Sc5Si2Se2 (Cmce); r2SCAN meta-GGA; average QTAIM atomic volume of Sc 12.1 Å^3; average QTAIM atomic volume of Si 27.0 Å^3; average QTAIM atomic volume of Se 29.7 Å^3
orthorhombic Ni₅Fe₇ (Cmmm); r2SCAN meta-GGA; E_form -0.04 eV per atom